Ag₂HgSiO₄ (No. 82) by DFT-r2SCAN -> net spin moment 0.00 μB per atom
LiMgTaO₄ (No. 91) by DFT-r2SCAN -> net spin moment 0.00 μB per atom
Sc₆TaTe₇I₇ (No. 147) by r2SCAN+D4 (remark: the magnetic order is undecided) -> net spin moment 0.10 μB per atom
Ti₈ON₃ (No. 12) by DFT-r2SCAN -> net spin moment 0.00 μB per atom
Cs2Mg2AlSbTe3 (Cm) by HSE06+D3 -> net spin moment 0.00 μB per atom
Mg8Cd15Zn8PtO32 (C2/m) by r2SCANh -> net spin moment 0.00 μB per atom
TlNb₂O₅ (No. 62) by DFT-r2SCAN -> net spin moment 0.00 μB per atom
Rb₃La₂AuS₄ (No. 166) by DFT-r2SCAN -> net spin moment 0.00 μB per atom